DFT results

[r2SCAN with semicore states] melt-quenched amorphous InGaZnO₄ (quench rate 3 K/ps), Zn atom (bonded to 5 O at 1.91 to 2.49 Å), defect-free, melt-quenched sample 5 (remark: such values missed their lab check; a learned potential made the glass): quadrupole coupling C_Q of ⁶⁷Zn = 24.2 MHz
[PBEsol on HSE06 geometries] α-quartz SiO₂ [#154], complex of the hydrogen interstitial and an aluminum-for-silicon substitution, charge +1, spin 1/2, about C1 symmetry, nucleus: O with 1 Si at 1.61 Å and 1 Al at 1.69 Å, 2.65 Å from the atom with the most spin (remark: HSE06, which gave the structure, may spread the hole too far): isotropic ¹⁷O hyperfine coupling a = -6.09 MHz, axial ¹⁷O hyperfine coupling b (A∥ = a + 2b) = -31.2 MHz, quadrupole coupling eQVzz/h of ¹⁷O = 4.15 MHz, net spin on the atom (in its Voronoi cell) = 0.202 electrons